Simulation summary

crystal & space group & system & method & remark & result \\
\hline
CH3C(CH)OH* → CH3C(CH)O* + H* step on the (001) face of Al/Cu-terminated η2-CuAl, indexed with b < c < a & - & - & rev-vdW-DF2 & not checked against measurements & ΔEr (each adsorbed species calculated separately) -0.97 eV \\
HF-induced splitting of Hf(OH)3-OHf(OH)3 (HfO2 model cluster) at its Hf–O bond under aqueous conditions & - & 1 more explicit water molecule(s), etchant 1 M, mechanism in which the metal first takes up the new group & ωB97M-V/SMD//B3LYP-D4 & this method missed its lab check; the change with temperature is unreliable; the metal has fewer neighbors than in many solids, so may react far more easily than its film; the metal may hold too few waters; ωB97M-V's barriers on metals are below measured ones; forms with a further bridge, which can be much lower, were left out & Gibbs free energy barrier at 80 °C (largest rise from the reactants or any preceding minimum) 69.3 kJ/mol; log10 of the Eyring rate constant per bond (s⁻¹) at 80 °C and 1 M etchant 2.6 \\
ordered ZnSe0.25S0.75 & P-43m, No. 215 & hafnium replacing zinc, chemically ordered alloy, elemental reservoirs (Δμi = 0 for all species) & rev-vdW-DF2 with HSE06 band edges & not checked against measurements & midgap formation energy 0.15 eV; ground-state defect charge for EF − EV = Eg/2 2 e \\
thermal ALD of NiSi2 on Si-terminated NiSi2(111) from NiCp(NO), then SiH3CH3 & - & doses: 10 Pa for 2 s then 100 Pa for 10 s, with 5 s purges & a mean-field microkinetic model on r2SCAN+rVV10//rev-vdW-DF2 (worse than guessing on published processes) & this model missed its lab check; growth from the precursor alone may be false; the model has no sink for the precursor's carbon, so any that stays limits growth; saturation is unsure, as dense layers rebuild the surface; no growth of NiSi2, with solid SiO2 favoured; that may be false, as this functional puts deposition too far uphill & net number of Ni atoms deposited per unit area per cycle at 300 °C 0.021 atoms/nm²; net number of Si atoms deposited per unit area per cycle at 300 °C 0.043 atoms/nm² \\
gallium monophosphide & - & ruthenium replacing gallium, charge -1, spin 1, about C3v symmetry, nucleus: P with 4 Ga at 2.35 to 2.37 Å, 5.95 Å from the atom with the most spin, mean of 6 alike & HSE06 hybrid DFT & the ground state is unsure; the isotropic part lacks core polarization & weakest principal phosphorus-31 hyperfine coupling 31.8 MHz; middle principal phosphorus-31 HFC value by magnitude 32.3 MHz; strongest principal phosphorus-31 hyperfine coupling 42.1 MHz \\
CH3OH* → CH3O* + H* on Mo(321) precovered with 6.3 I/nm² & - & periodic surface cell of 1.11 square nanometres & harmonic transition-state theory on RPBE//rev-vdW-DF2 & the layer rearranges into a higher form than its reference, and a lower one may exist; any barrier to entering the layer is left out & log10 of the reactive sticking coefficient at 300 °C, neglecting site blocking by the layer -10.5 \\
wurtzite GaN with Mg on 16.7% of the cation sites and Sn on 16.7% of the cation sites & - & stress-free, one quasi-random Ga32Mg8Sn8N48 cell & HSE06 hybrid DFT & the same calculation in r2SCAN+rVV10 missed its lab check & ε∞ perpendicular to c 5.26; high-frequency dielectric constant parallel to the c axis 5.42 \\
a-InGaZnO (In:Ga:Zn = 1:4:1) & - & Ga atom (bonded to 4 O; 2.62 Å from the defect) at interstitial H (charge -1; as H on metal; nearest metals Zn at 1.7 Å, Zn at 1.7 Å, Ga at 2.6 Å, Ga at 3.1 Å and In at 3.3 Å) & r2SCAN meta-GGA & not checked against measurements; a learned potential made the glass; usually not the lowest form at this charge; without the cell's charged background, about 0.2 eV higher per unit of positive charge; with the core hole its sign may differ & initial-state contribution to the Ga 1s binding energy shift from the average over Ga atoms in the defect-free film 0.30 eV; ΔEB(Ga 1s, initial state) with respect to the same site in the defect-free cell 0.14 eV \\